Computed values

Within r2SCAN, a Ga atom (bonded to 5 O; 3.99 Å from the defect) at an O vacancy holding two H (charge 0; as two H on metals; the missing O was bonded to 1 In and 2 Ga; nearest metals Ga at 2.0 Å, Ga at 2.0 Å, In at 2.4 Å, Zn at 2.9 Å and Zn at 3.0 Å) in InGaZnO4 in the amorphous phase (remark: such values missed their lab check; a learned potential made the glass; the sign means little, as η is near 1) is found to have a ⁷¹Ga QCC (C_Q) of 16.7 MHz and an EFG tensor asymmetry of 0.97.